Computed values

Within HSE06 on r2SCAN geometries, a Zn atom (bonded to 4 O; to 5 O without the defect; 2.57 Å from the defect) at an O vacancy (charge +2; the missing O was bonded to 4 Zn; nearest metals Zn at 2.2 Å, Zn at 2.2 Å, Zn at 2.3 Å, Zn at 2.6 Å and In at 2.9 Å) in amorphous In-Zn mixed oxide with a molar In-to-Zn ratio of 1:5 (remark: such values missed their lab check; a learned potential made the glass) is found to have a quadrupole coupling C_Q of ⁶⁷Zn of 19.6 MHz.